orthorhombic KNbO3, Cs-for-K substitution (Cs_{K}), with 25% cesium
functional: mTASK
theoretical width of the largest electronic gap close to E_F: 3.606 eV
theoretical E_LUMO − E_HOMO: 3.606 eV

F6SrZn2 [P-31m, #162], neutral F monovacancy (V_{F}), 27 atoms per supercell
functional: GGA-PBEsol
theoretical width of the largest electronic gap close to E_F: 2.857 eV
theoretical E_LUMO − E_HOMO: 0.151 eV

ordered Mg0.5Zn0.5TlF3 [Fm-3m, #225]
functional: LDA
theoretical width of the largest electronic gap close to E_F: 3.835 eV
theoretical E_LUMO − E_HOMO: 3.835 eV

Na2ZnGeO4 [Pc], N substituting for O (site 1 of 4), 1 in 16
functional: DD-r²SCANH
theoretical width of the largest electronic gap close to E_F: 5.065 eV
theoretical E_LUMO − E_HOMO: 5.065 eV
total magnetic moment per cell: 1 μ_B
largest local magnetic moment (spin contribution): 0.608 μ_B

As4BGa3 [P1, #1], Si-for-B substitution (Si_{B}), 1 in every 4 substituted
functional: r²SCAN
theoretical width of the largest electronic gap close to E_F: 0.500 eV
theoretical E_LUMO − E_HOMO: 0.000 eV

K2SrZn2S4 [C2/m]
functional: r²SCAN
theoretical width of the largest electronic gap close to E_F: 2.651 eV
theoretical E_LUMO − E_HOMO: 2.651 eV

La3AgSiSe7 [P63], S substituting for Se (site 1 of 3), 1 in 28
functional: CAM-B3LYP
theoretical width of the largest electronic gap close to E_F: 5.381 eV
theoretical E_LUMO − E_HOMO: 5.381 eV

ordered In0.25Al0.75P0.75As0.25 [C2, #5], neutral P on the As site (P_{As}), 48 atoms per supercell
functional: LDA
theoretical width of the largest electronic gap close to E_F: 0.941 eV
theoretical E_LUMO − E_HOMO: 0.941 eV

Cl4K2O2Os [I4/mmm, #139]
functional: HSE06
theoretical width of the largest electronic gap close to E_F: 3.456 eV
theoretical E_LUMO − E_HOMO: 3.456 eV

MgLa2GeO6 [R-3], C substituting for O, 16.7% C
functional: LDA
theoretical width of the largest electronic gap close to E_F: 1.670 eV
theoretical E_LUMO − E_HOMO: 0.000 eV

chalcopyrite AgInS2 [I-42d, #122], Na-for-In substitution (Na_{In}), 1 in every 8 substituted
functional: r²SCAN+rVV10
theoretical width of the largest electronic gap close to E_F: 0.948 eV
theoretical E_LUMO − E_HOMO: 0.000 eV
observed: undoped AgInS2 (chalcopyrite, I-42d): band gap = 1.87 eV (300 K)

Ge2N4Sn [I-42d, #122], neutral Sn on the Ge site (Sn_{Ge}), 28 atoms per supercell
functional: HSE06
theoretical width of the largest electronic gap close to E_F: 2.478 eV
theoretical E_LUMO − E_HOMO: 2.478 eV

InNH5OF4 [P-1], neutral H vacancy (site 2 of 5), 24-atom cell
functional: GW (G₀W₀@r²SCAN)
remark: doubtful
theoretical width of the largest electronic gap close to E_F: 5.491 eV

CdMgS3Zn [Cm, #8], neutral S monovacancy (V_{S}) (next to 1 Cd, 2 Mg and 1 Zn), 36 atoms per supercell
functional: DD-RSH-CAM
theoretical width of the largest electronic gap close to E_F: 3.297 eV
theoretical E_LUMO − E_HOMO: 3.297 eV

Hg6SeTe5 [P2, #3], neutral Te monovacancy (V_{Te}) (site 1 of 3), 24 atoms per supercell
functional: WC
theoretical width of the largest electronic gap close to E_F: 1.154 eV
theoretical E_LUMO − E_HOMO: 1.154 eV

CdCu2SeSnTe3 [Cm, #8]
functional: optB86b-vdW
theoretical width of the largest electronic gap close to E_F: 0.371 eV
theoretical E_LUMO − E_HOMO: 0.000 eV